Calculated properties

Crystal & Case & Functional & Remark & Result \\
\hline
tetragonal (P42/nmc) HfO2 with Sc on 12.5% of the cation sites and compensating vacancies on 3.12% of the O sites & clamped to the polar phase's (001) plane at -2% biaxial strain, in its own lowest orientation, one quasi-random Hf28Sc4O62 cell & HSE06 on r²SCAN+rVV10 geometries & not checked against measurements; the tetragonal cell is distorted, and is tetragonal only on average & calculated electronic band gap (counting any defect levels) 5.97 eV \\
anatase TiO$_{2}$ supercell of 16 formula units with 2 Ga and 1 W substituting for Ti & lowest arrangement found, stress-free, space group P-4m2 & HSE06 on r²SCAN+rVV10 geometries & not checked against measurements & calculated electronic band gap 3.78 eV \\
wurtzite GaN with Sc on 16.7% of the cation sites & (0001) film at +2% biaxial strain, one quasi-random Ga40Sc8N48 cell & HSE06 on r²SCAN+rVV10 geometries & this method missed its lab check & calculated electronic band gap (counting any defect levels) 3.24 eV \\
wurtzite Al0.83Sc0.17N with In on 2.08% of the cation sites & stress-free, one quasi-random Al39Sc8InN48 cell, uniform polarization reversal through the layered hexagonal structure & HSE06 on r²SCAN+rVV10 geometries & - & calculated electronic band gap (at the transition state) 3.57 eV \\
HfO$_{2}$:Mg (6.25 cat%) in the monoclinic P21/c phase with compensating V_O on 3.12% of sites & clamped to the polar phase's (111) plane at +2% biaxial strain, in its own lowest orientation, one quasi-random Hf30Mg2O62 cell & HSE06 on r²SCAN+rVV10 geometries & not checked against measurements & calculated electronic band gap (counting any defect levels) 5.42 eV \\
HfO$_{2}$:Sr (6.25 cat%) in the monoclinic P21/c phase with compensating V_O on 3.12% of sites & clamped to the polar phase's (001) plane at 0% biaxial strain, in its own lowest orientation, one quasi-random Hf30Sr2O62 cell & HSE06 on r²SCAN+rVV10 geometries & not checked against measurements & calculated electronic band gap (counting any defect levels) 5.02 eV \\
wz-AlN with B on 8.33% of all cation sites, ordered into alternate cation layers along c & stress-free, Al44B4N48 cell & HSE06 & this method missed its lab check & calculated electronic band gap (counting any defect levels) 5.69 eV \\
B1-phase AlN with In occupying 25% of cation sites & stress-free, one quasi-random Al36In12N48 cell & HSE06 on r²SCAN+rVV10 geometries & this method missed its lab check & calculated electronic band gap (counting any defect levels) 4.37 eV \\
monoclinic (P21/c) HfO$_{2}$ where V occupies 3.12% of the cation sites and N occupies 1.56% of the anion sites & stress-free, one quasi-random Hf31VO63N cell & r2SCAN & not checked against measurements & calculated electronic band gap (counting any defect levels) 2.51 eV \\
ZrO$_{2}$ + 12.5 at.% Gd + 12.5 at.% Nb (cation basis), orthorhombic Pbca, antipolar & stress-free, one quasi-random Zr24Gd4Nb4O64 cell & r²SCAN+rVV10 & not checked against measurements; 4f levels left out & calculated electronic band gap (counting any defect levels) 3.34 eV \\
Gd-substituted GaN in the zinc blende structure, with a Gd cation site fraction of 50% & stress-free, one quasi-random Ga24Gd24N48 cell & HSE06 on r²SCAN+rVV10 geometries & this method missed its lab check; 4f levels left out & calculated electronic band gap (counting any defect levels) 2.60 eV \\
Lu-doped polar orthorhombic Hf$_{0.5}$Zr$_{0.5}$O$_{2}$ (Pca2₁) with Lu on 18.8% of cation sites and charge-compensating vacancies on 4.69% of O sites & stress-free, one quasi-random Hf13Zr13Lu6O61 cell & PBEsol & not checked against measurements; the polar phase is strongly distorted & calculated electronic band gap (counting any defect levels) 3.33 eV \\